Task: estimate the DFT-r2SCAN result for Lu_Nb in Cr3Si-type triniobium aluminide (4.17% Lu substitution).
Answer: a 5.211 Å, mean dopant–neighbour distance over the 14 closest atoms 3.100 Å and relative change in mean atomic volume 1.537 %

Q: What does MS-B86bl give for Ca_Mg in zinc-blende magnesium selenide (1 of 27 replaced) (remark: doubtful: it includes the strain energy of another functional's geometry)?
A: The substitution energy is -0.7 eV.

Q: What does DFT-PBEsol give for Ag₂LaSrGe₂ (P3̄m1)?
A: The a is 4.531 Å and the c is 8.037 Å.

Task: estimate the PET-OMat-S (machine-learned potential) result for Sbᵢ (q = 0) in MnLiSb (P4/nmm) (24 atoms per supercell, pure elements as reference).
Answer: E_f 0.0 eV

Q: What does DFT-r2SCAN give for a 2D form of MnV₂Br₆ (C2/m) (2 layers thick) (remark: not the ground state)?
A: The ionisation energy is 5.3 eV.

Q: What does DFT-PBEsol give for Mn_Cr in CrCdRbCl₆ (P312) (1 of 6 replaced)?
A: The total magnetization of the cell is 19 Bohr magnetons and the maximum local spin moment is 3.567 Bohr magnetons.

Q: What does DFT-r2SCAN give for BiSeCl (Pnma)?
A: The calculated density is 6.093 g/cc, the avg. NN distance rNN is 2.810 Å, the a is 7.388 Å, the lattice parameter b is 4.042 Å, the c is 11.81 Å and the average distance between Cl and its 2 nearest neighbours is 2.930 Å.

Task: estimate the DFT (LDA) result for the (112̄0) NiPtSr₂O₆ surface (R3̄) (5.6 Å thick film) (remark: doubtful: the gap is so narrow that the bands may be crossed or inverted).
Answer: calculated smallest direct gap 0.173 eV

Task: estimate the DFT-PBEsol result for FeCuSb (P4/nmm).
Answer: formation enthalpy 0.0 eV atom⁻¹

Task: estimate the DFT-PBEsol result for the (001) surface of Ti2Nb2C3 (C2/m) (10.5 Å film).
Answer: density of electronic states g(E) within roughly 0.2 eV on either side of the Fermi level 0.645 states/eV per atom

Task: estimate the DFT (LDA) result for v_Mg (q = 0) (next to 7 Mg and 7 Pd) in Pd₃Mg₄ (R3̄) (Mg-rich limit, 28-atom supercell) (remark: doubtful: it includes the strain energy of another functional's geometry).
Answer: E_f 0.4 eV

Q: What does DFT-PBEsol give for Cu5Co2PtNi6 (Cm)?
A: The calculated density is 10.47 g/cc, the avg. NN distance rNN is 2.446 Å, the a is 20.78 Å, the lattice parameter b is 2.534 Å, the c is 5.949 Å and the angle between the a and c axes of the conventional cell is 95.42 degrees.